the gas-phase reaction SiBr3CH3 → SiBr2CH3 + Br | a collision-limit estimate on PBE0-D3(BJ) with Lindemann falloff (remark: not checked against measurements) | log10 of an upper bound on the rate constant in s⁻¹ (300 °C, in 100 Pa of N2): -16.6
gas-phase reaction ZrCpCl3 → ZrCl3 + Cp | a collision-limit estimate on CCSD(T)//PBE0-D3(BJ) with Lindemann falloff (remark: not checked against measurements) | log10 of an upper bound on the rate constant in s⁻¹ (300 °C, in 100 Pa of N2): -19.1
the gas-phase reaction MoOCl2 → MoOCl + Cl | a collision-limit estimate on r²SCAN-D4//PBE0-D3(BJ) with Lindemann falloff (remark: not checked against measurements) | log10 of an upper bound on the rate constant in s⁻¹ (300 °C, in 100 Pa of N2): -25.8
gas-phase reaction AlHF2 → AlF2 + H | a collision-limit estimate on CCSD(T)//PBE0-D3(BJ) with Lindemann falloff (remark: not checked against measurements) | log10 of an upper bound on the rate constant in s⁻¹ (300 °C, in 100 Pa of N2): -20.2
gas-phase reaction WO2I2 → WOI2 + O | a collision-limit estimate on r²SCAN-D4//PBE0-D3(BJ) with Lindemann falloff (remark: not checked against measurements) | log10 of an upper bound on the rate constant in s⁻¹ (300 °C, in 100 Pa of N2): -45.3
gas-phase reaction CH2CHCHCCH2 → CH2CHCHCCH + H | a collision-limit estimate on ωB97M(2)//PBE0-D3(BJ) with Lindemann falloff (remark: not checked against measurements) | log10 of an upper bound on the rate constant in s⁻¹ (300 °C, in 100 Pa of N2): -14.9
gas-phase reaction CH3CH(CH3)NCHCHNH → CH3CHNCHCHNH + CH3 | a collision-limit estimate on PBE0-D3(BJ) with Lindemann falloff (remark: not checked against measurements) | log10 of an upper bound on the rate constant in s⁻¹ (300 °C, in 100 Pa of N2): -6.3
gas-phase reaction MoF6 → MoF5 + F | a collision-limit estimate on PBE0-D3(BJ) with Lindemann falloff (remark: not checked against measurements) | log10 of an upper bound on the rate constant in s⁻¹ (300 °C, in 100 Pa of N2): -13.2
gas-phase reaction AlH(CH3)F → AlHF + CH3 | a collision-limit estimate on PBE0-D3(BJ) with Lindemann falloff (remark: not checked against measurements) | log10 of an upper bound on the rate constant in s⁻¹ (300 °C, in 100 Pa of N2): -13.7
gas-phase reaction AlH2(dmap) → AlH2(CH3NCH2CH(CH3)O) + CH3, dmap: 1-dimethylamino-2-propoxide | a collision-limit estimate on r²SCAN-D4//PBE0-D3(BJ) with Lindemann falloff (remark: not checked against measurements) | log10 of an upper bound on the rate constant in s⁻¹ (300 °C, in 100 Pa of N2): -5.7
the gas-phase reaction SiH4 → SiH3 + H | a collision-limit estimate on r²SCAN-D4//PBE0-D3(BJ) with Lindemann falloff (remark: not checked against measurements) | log10 of an upper bound on the rate constant in s⁻¹ (300 °C, in 100 Pa of N2): -19.8
gas-phase reaction H2O2 → 2 OH | a collision-limit estimate on CCSD(T)//PBE0-D3(BJ) with Lindemann falloff (remark: not checked against measurements) | log10 of an upper bound on the rate constant in s⁻¹ (300 °C, in 100 Pa of N2): -7.8